First-principles data

Ti2PBi (P63/mmc) | RPA@r2SCAN | ΔEf -0.8 eV atom⁻¹
GaNa2H5 (#123) | r2SCAN | ΔEf -0.1 eV atom⁻¹
HgZn3S3Te (R3m) | PBEsol | ΔEf -0.5 eV atom⁻¹
Pt2NbSe4STe (#8) | BLYP (remark: doubtful: it includes the strain energy of another functional's geometry) | ΔEf -0.4 eV atom⁻¹
PdHfSc2 (#123) | vdW-DF-cx | ΔEf -0.4 eV atom⁻¹
Al3RhCu2 (#123) | BEEF-vdW | ΔEf -0.5 eV atom⁻¹
ZnCrTa2 (#123) | RPA@r2SCAN | ΔEf 0.0 eV atom⁻¹
TaZrSiGe (#47) | LDA (remark: doubtful: it includes the strain energy of another functional's geometry) | ΔEf -0.4 eV atom⁻¹
Cs2NaNF6 (Fm-3m) | SevenNet-0 (machine-learned potential) | ΔEf -1.5 eV atom⁻¹
SnZrSe2Te2 (#164) | r2SCAN+D3(BJ) | ΔEf -0.8 eV atom⁻¹
Sn2Rh (#225) | LDA (remark: doubtful: it includes the strain energy of another functional's geometry) | ΔEf -0.4 eV atom⁻¹
Mo3S4Te2 (P3m1) | r2SCAN (remark: doubtful: it includes the strain energy of another functional's geometry) | ΔEf -0.7 eV atom⁻¹
Al3In2N3P2 (#160) | PBEsol | ΔEf -0.4 eV atom⁻¹
Li2IrMg (#139) | HSE06 (remark: doubtful: it includes the strain energy of another functional's geometry) | ΔEf -0.1 eV atom⁻¹
Ag4Pt3Sr2 (#69) | MACE-MPA-0 (machine-learned potential) | ΔEf -0.4 eV atom⁻¹
In2Au3 (#166) | PET-MAD-S 1.6 (machine-learned potential) (remark: doubtful: it relaxed to a cell whose proportions differ from the given one's by over 8%) | ΔEf -0.1 eV atom⁻¹
Mg3Zn5S6Te2 (P3m1) | vdW-DF2 (remark: doubtful: it includes the strain energy of another functional's geometry) | ΔEf -1.1 eV atom⁻¹
AgPd2Mg (#123) | optB88-vdW | ΔEf -0.5 eV atom⁻¹
Ti2LiC (#166) | PBEsol | ΔEf -0.4 eV atom⁻¹
NiCo3 (#194) | PBEsol | ΔEf 0.0 eV atom⁻¹
Zn2Ti5 (#12) | PET-OMat-S (machine-learned potential) | ΔEf -0.1 eV atom⁻¹
Sn2PtCu4Ag (#25) | PBEsol | ΔEf -0.1 eV atom⁻¹
Sr2Ag4Si3 (I-4m2) | PET-OMat-S (machine-learned potential) | ΔEf -0.2 eV atom⁻¹
Al5Cu3NiRh (#99) | PBEsol | ΔEf -0.5 eV atom⁻¹